DFT results

| crystal | space group | system | theory | remark | result |
|---|---|---|---|---|---|
| α-cristobalite SiO2(101) with 4.9 Q³ silanols/nm² | - | N atom (in a molecule with no bond to the surface; bonded to 2 H and C; accepting an H bond from O, donating an H bond to O) of intact adsorbed aniline, coverage 0.61 per nm² | r2SCAN ΔSCF on r2SCAN+rVV10 geometries | its lab check passed, but had no case like this | N 1s binding energy (referenced to the vacuum level of the adsorbate-free surface, calibrated to one measured line) 405.30 eV |
| melt-quenched amorphous InGaZnO4 (quench rate 270 K/ps) | - | In atom (bonded to 5 O; to 6 O without the defect; 3.95 Å from the defect) at an O vacancy (charge 0; the missing O was bonded to 2 In and 1 Ga; nearest metals Ga at 1.1 Å, In at 2.0 Å, In at 3.0 Å, Zn at 3.2 Å and In at 3.6 Å) | HSE06 on r2SCAN geometries | such values missed their lab check, which had only other elements; a learned potential made the glass; includes a lasting rearrangement of the glass | nuclear quadrupole interaction constant C_Q(¹¹⁵In) -353 MHz |
| gaseous OsCl4 | - | name: osmium tetrachloride | ωB97M-V//ωB97X-D3(BJ) | a ground state's spin is unsure | change in cation energy upon geometry optimization from the neutral structure -1.10 eV; change in anion energy upon geometry optimization from the neutral structure -0.50 eV |
| 3C-SiC | F-43m | Ca on C's site | r2SCAN with HSE06 band edges | an unsure finite-size correction | transition level ε(3+/4+) measured from the VBM 0.35 eV; transition level ε(3+/4+) measured down from the CBM 1.88 eV; transition level ε(2+/3+) measured from the VBM 1.00 eV; transition level ε(2+/3+) measured down from the CBM 1.22 eV |
| Ni1 Si1 | Pnma, orthorhombic | freestanding 3.06-nm-thick (001)-oriented thin film, 44 atomic layers, both faces Si-terminated and cut 0.59 Å above the next Ni layer | RPBE on rescaled r2SCAN geometries | a slightly lower magnetic state may exist | N(E_F) 0.351 states/(eV atom) |
| Cu3AsSe4 | I-42m | r2SCAN structure | PBEsol | - | average Fermi velocity 3.88 ×10⁵ m/s |
| Si32C16O48H32 model of organosilicate glass (SiCOH) in which one bridge in four is CH2 | - | one CO molecule, at one cell's bottleneck, in a ring of 8 Si, 2 C and 6 O atoms, centred 2.13 Å from the nearest atom of the undisturbed glass, closest contact O to H 2.21 Å | r2SCAN+rVV10 | the glass is a bond-switching model | length of the jump through the saddle point 7.5 angstrom; maximum displacement of any glass atom between the initial and final states of the hop 0.1 angstrom; E_TS − E(shallower site) for that single hop at coarser settings 1.03 eV; migration energy E_m for that individual jump from its deeper side, computed with coarser settings 1.09 eV |
| CH2CH2OH(ads) on Ni(111) | - | - | r2SCAN+rVV10//rev-vdW-DF2 | the same calculation in rev-vdW-DF2 missed its lab check | formation energy taking CH4(g), H2O(g) and H2(g) as reference states 1.71 eV |
| wurtzite-type GaN with lutetium substituted on 16.7% of the cation sites | - | (0001) film at 0% biaxial strain, one quasi-random Ga40Lu8N48 cell, single domain | LDA | not checked against measurements | elastic modulus C11 305 GPa; elastic modulus C12 139 GPa; elastic modulus C13 119 GPa; elastic modulus C33 298 GPa; elastic modulus C44 80 GPa |
| a-InGaZnO (In:Ga:Zn = 3:1:2) | - | O atom (bonded to 1 Ga and 3 Zn; 3.49 Å from the defect) at interstitial H (charge -1; as H on metal; nearest metals Zn at 1.7 Å, In at 2.0 Å, Ga at 2.9 Å, Zn at 2.9 Å and Zn at 3.2 Å) | HSE06 on r2SCAN geometries | such values missed their lab check; a learned potential made the glass; usually not the lowest form at this charge; the sign means little, as η is near 1 | ¹⁷O quadrupolar coupling constant C_Q -3.45 MHz |
| the gas-phase ion-pair formation e⁻ + InH2Me → InH2⁺ + CH3⁻ + e⁻ | - | - | r2SCAN-D4//ωB97X-D3(BJ) | not checked against measurements | thermochemical reaction threshold ΔE(0 K) 9.39 eV |
| Si | - | Fe_{i}-In_{Si} associate, charge +1, spin 2, about Cs symmetry, nucleus: Si with 4 Si at 2.34 to 2.35 Å, 4.83 Å from the atom with the most spin | HSE06 | - | local spin population from Voronoi analysis 0.022 electrons; s-orbital spin population in the atom's PAW sphere 0.002 electrons; l = 1 component of the spin population in the atom's PAW sphere 0.010 electrons; d-orbital spin population in the atom's PAW sphere 0.001 electrons |
| amorphous ternary oxide containing indium and zinc in a mole ratio of 1 to 2 | - | O atom (bonded to 3 In; 3.92 Å from the defect) at interstitial H (charge -1; as a hydroxyl; nearest metals Zn at 2.5 Å, Zn at 2.5 Å, Zn at 2.7 Å, In at 2.9 Å and Zn at 3.1 Å) | r2SCAN | not checked against measurements; a learned potential made the glass; it may ionize in a larger cell; metals trap two of the electrons, and in HSE06 such forms are almost never as stable as charge +1; includes a lasting rearrangement of the glass; without the cell's charged background, about 0.2 eV higher per unit of positive charge; with the core hole its sign may differ | ΔE_B(O 1s, initial state) with respect to the pristine-film O average 0.17 eV; O 1s BE shift (initial state only, same atom, defective minus pristine) 0.01 eV |
| the gas-phase dissociative electron attachment e⁻ + InH(NH3) → In(NH3) + H⁻ | - | - | r2SCAN-D4//ωB97X-D3(BJ) | not checked against measurements | thermochemical reaction threshold ΔE(0 K) 1.83 eV |
| an isolated pair of neutral Lu and Ir atoms | - | lowest electronic state found, relative to the separate atoms | scalar-relativistic Hartree-Fock | not checked against measurements | energy relative to the separated atoms at R = 0.45 Å 7249.4 eV; energy relative to the separated atoms at R = 0.5 Å 5090.8 eV; energy relative to the separated atoms at R = 0.6 Å 2574.8 eV; energy relative to the separated atoms at R = 0.7 Å 1387.0 eV; energy relative to the separated atoms at R = 0.8 Å 783.2 eV; energy relative to the separated atoms at R = 0.9 Å 454.1 eV |
| the reaction CH3CCHCCH3* → CH3CCHCCH2* + H* on Al/Sc-terminated Al3Sc(111) | - | - | rev-vdW-DF2 | this method missed its lab check | E_a from the adsorbed reactant 0.95 eV |
| pristine Mo(110) | - | O atom (in C8H10O2Ru; bonded to C, and to 2 Mo of the surface; one of 2 alike) of the adsorbed product of the step Ru(dmbd)(CO)3 → Ru(dmbd)(CO)2* + CO* (dmbd = 2,3-dimethylbutadiene), coverage 0.89 per nm² | RPBE ΔSCF on r2SCAN+rVV10 geometries | its lab check passed, but had no case like this; the product may have lower forms | O 1s core-level binding energy (CLBE, Fermi-level reference, aligned to one measured peak) 531.29 eV |
| gas-phase reaction HN(CH3)2 + cyclo[CH2SiH2CH2SiH2] → CH3N(CH3)SiH2CH2SiH2CH3 | - | second reactant: a molecular model of a carbosilane ring of two Si; surface modeled: a low-k organosilicate | ωB97M-V//ωB97X-D3(BJ) | not checked against measurements | ΔH_rxn at 298 K -136.3 kJ/mol; molar Gibbs energy change on reaction at 100 °C and a pressure of 1 bar -82.4 kJ/mol; molar Gibbs energy change on reaction at 200 °C and a pressure of 1 bar -67.3 kJ/mol; molar Gibbs energy change on reaction at 300 °C and a pressure of 1 bar -52.2 kJ/mol; molar Gibbs energy change on reaction at 400 °C and a pressure of 1 bar -37.2 kJ/mol |
| Au | Fm-3m, cubic | vacancy-mediated jump of one Ru solute atom into an adjacent vacant Au site, 2.92 Å jump with fractional vector 0, 0.5, 0.5 | RPBE | not checked against measurements; sensitive to the k-points; not relaxed in its magnetic state; may depend on the cell's size | forward hop barrier 0.94 eV |
| gas-phase dissociative ionization e⁻ + YCp → Y + Cp⁺ + 2 e⁻ | - | - | CCSD(T)//ωB97X-D3(BJ) | not checked against measurements; a ground state's spin is unsure; an atom's spin-orbit lowering may be too small | thermochemical reaction threshold ΔE(0 K) 12.65 eV |
| bare Ru(0001) surface | - | trichloro(cyclopentadienyl)hafnium adsorbed on a full inhibitor layer of aniline (bound by aniline → C6H6N* + ½ H2; 1.9 per nm²), less one molecule per cell,, 1.57 nm² cell, gas at 10 Pa | transition-state theory on r2SCAN+rVV10 | not checked against measurements; with estimated vibrations | log10 θ_eq of the intact molecule at 250 °C, neglecting reactions 0.0 |
| surface step cyclo[CH2CH2CH2CH2CH]* → cyclo[CH2CH2CH2CHCH]* + H* on the Ru/Si-terminated CsCl-type RuSi(110) surface | - | - | rev-vdW-DF2 | - | C-H bond length in the transition state (breaking bond) 1.57 angstrom; ν_imag of the transition state (magnitude, slab frozen) 743 cm⁻¹; transition-state net Bader charge of the adsorbate -0.11 e; ΔE_ZPE‡ for the forward reaction -0.14 eV |
| non-crystalline HfO2 with 6.7 surface OH groups per square nanometer | - | butylamine adsorbed, 1.19 nm² cell | transition-state theory on HSE06-D3(BJ)//r2SCAN+rVV10 | not checked against measurements; one patch of a glass that a learned potential made | Arrhenius activation energy of molecular desorption at 250 °C 1.44 eV; log10(k_des/s⁻¹) for molecular desorption at 150 °C 1.0; log10(k_des/s⁻¹) for molecular desorption at 250 °C 4.3; log10(k_des/s⁻¹) for molecular desorption at 350 °C 6.5; log10(k_des/s⁻¹) for molecular desorption at 450 °C 8.1 |
| amorphous ternary oxide containing indium and gallium in a mole ratio of 1 to 2 | - | O atom (bonded to 3 Ga at 1.83 to 1.95 Å), defect-free, quenched sample 2 | HSE06 on r2SCAN geometries | such values missed their lab check; a learned potential made the glass | ¹⁷O quadrupolar coupling constant C_Q 6.23 MHz |